First-principles data

crystal  space group  method  V/N [Å3/atom]
Ga<sub>3</sub>ScO<sub>6</sub>  R3  SevenNet-l3i5 (machine-learned potential)  10.5